First-principles data

* AgAuAl₂O₄ (P-6m2, No. 187): r²SCAN G 68.3 GPa, modulus of elasticity in tension 182 GPa, Poisson's ratio (μ) 0.34, density ρ 7.93 g/cm3, bulk modulus B 181 GPa, universal anisotropy index A^U 5.0
* KH2PO4 (Fdd2): r²SCAN electron density-of-states effective mass 0.52 m0, N_C (300 K) 9.4e+18 per cm³, energy difference between the first and second conduction bands 2.45 eV, effective hole mass 16 m0, hole density-of-states effective mass 21 m0, effective density of states in the valence band at 300 K 2.3e+21 per cm³
* Li3YPu2Te6 (C2/m): r2SCAN+rVV10 V/N 29 Å³ per atom
* SrMg₂Au₂Zn₂ (R-3m, No. 166): r²SCAN Fermi-level density of states 0.44 per eV per atom
* CrMn₄Co₁₀Ge₅ (R-3m, No. 166): r²SCAN Fermi-level density of states 0.30 per eV per atom
* MgPd₃Pt₂ (P2₁/m, No. 11): r²SCAN N_4d(E_F) of Pd in states/(eV·Pd atom) 0.92, N_5d(E_F) of Pt in states/(eV·Pt atom) 1.01
* Rh₂ZrGa (Fm-3m, No. 225): r²SCAN avg. Bader vol. (Rh) 18.4 Å3, avg. Bader vol. (Zr) 12.2 Å3, avg. Bader vol. (Ga) 13.3 Å3
* Co₂IrGa₃ (P4/mmm, No. 123): r²SCAN gallium 4p occupation number per atom 2.3, centroid of the occupied Ga 4p PDOS (E_F = 0) -4.90 eV
* BaAgAl₂ (R-3m, No. 166): r²SCAN unscreened intraband plasma energy 4.26 eV, lowest bare plasma energy over all polarisations 2.84 eV, lowest plasmon energy 10.15 eV, solar absorptivity of the opaque material 50 %, visible light transmission (VLT) through a 10 nm film 40 %, hyperbolic window width 0.00 eV
* Cu2NpCl6 (P21/c): r2SCAN+rVV10 hole effective mass at 17° from the a axis 4.8 m0, hole effective mass along the b axis 12 m0, m_h* (17° from c*) 19 m0
* Na₂Cu₂B₁₂O₂₁ (C2/c, No. 15): r2SCAN+U ΔE_hull 3 meV/atom, density ρ 2.74 g/cm3
* SrMgCuGa₂ (Imm2, No. 44): r²SCAN Fermi-level density of states 0.46 per eV per atom
* Cr₁₄MoO₂₄ (P-1, No. 2): r2SCAN+U electron density-of-states effective mass 16 m0, N_C (300 K) 1.6e+21 per cm³, spacing of the two lowest conduction bands in the spin channel of the CBM 0.08 eV, effective hole mass 5.9 m0, hole density-of-states effective mass 4.5 m0, effective density of states in the valence band at 300 K 2.4e+20 per cm³
* ordered Rb₁.₅Na₀.₅MnO₄ (P-3m1, No. 164): r2SCAN+U closest Mn–O contact distance 1.62 Å, closest Na–O contact distance 2.40 Å, closest Rb–O contact distance 2.77 Å
* La₄Zr₃O₁₂ (P-1, No. 2): r²SCAN electron density-of-states effective mass 2.9 m0, N_C (300 K) 1.2e+20 per cm³, energy difference between the first and second conduction bands 0.13 eV, effective hole mass 5.5 m0, hole density-of-states effective mass 9.1 m0, effective density of states in the valence band at 300 K 6.8e+20 per cm³
* V3CoNi4 (I4/mmm): r²SCAN unscreened intraband plasma energy 4.00 eV, lowest bare plasma energy over all polarisations 2.82 eV, lowest plasmon energy 13.86 eV, −ε_1/ε_2 at 633 nm 0.05, solar absorptivity of the opaque material 35 %, visible light transmission (VLT) through a 10 nm film 12 %
* Nb₅Mo₄Cr (P4/mmm, No. 123): r²SCAN intraband plasma frequency 6.54 eV, r.m.s. Fermi speed 6.01 ×10⁵ m/s, λ × ρ_0 7.89 ×10⁻¹⁶ Ω m², lowest Drude plasma frequency 5.37 eV, maximum plasma frequency 7.05 eV, ρλ along the most favorable axis 6.76 ×10⁻¹⁶ Ω m²
* Na4Ho3BiO8 (R-3m): r²SCAN formation energy -2.7 eV/atom
* ordered In₀.₅Ga₀.₅ (Pmmm, No. 47): r²SCAN magnitude of e²qQ/h at the Ga site 5.39 MHz, highest Ga NQR frequency 2.79 MHz
* Pd₄Ga (Fdd2, No. 43): r²SCAN Fermi-level density of states 0.46 per eV per atom
* hcp Pd (P63/mmc): r2SCAN with spin–orbit coupling local orbital moment on Pd for spin quantisation along the c axis 0.056 μB, orbital moment μ_L of Pd with magnetisation parallel to [120] 0.057 μB
* Pd₄Pt₇In (P-1, No. 2): r²SCAN bandgap calculated with spin–orbit coupling (SOC) 0.00 eV
* Er5Si4 (Pnma): r²SCAN worst-axis ρ_0λ 49.8 ×10⁻¹⁶ Ω m², spin polarization of the current 17 %
* KEu(SO₄)₂·H₂O (P2₁/c, No. 14): r²SCAN μ_Eu 6.00 μB